Computed values

rev-vdW-DF2 predicts that Ru(EtCp)2 adsorbed on bare β-Mo2N(001) (molecularly adsorbed at 0.69 per nm²) (remark: partly dissociated, with a bond stretched by over 18%; the surface is metastable, as it has a lower form) has a closest bonding distance of adsorbate Ru to surface Mo of 2.67 Å.